DFT results

With DFT (r2SCAN), we obtain for Pd$_{2}$RhMg$_{8}$ [Immm] a bare Drude plasma energy of 5.49 eV, an unscreened plasma energy (minimum over polarisation directions) of 4.46 eV, a lowest bulk plasmon energy of 12.26 eV, a plasmonic quality factor −ε$_{1}$/ε$_{2}$ at 633 nm of 0.83, a total solar absorptance of an opaque surface of 30 % and a daylight transmission at 10 nm thickness of 35 %.
With DFT (r2SCAN), we obtain for SnAu$_{6}$Mg$_{2}$ [C2/m] a maximum ρλ over the transport axes of 15.8 ×10⁻¹⁶ Ω m².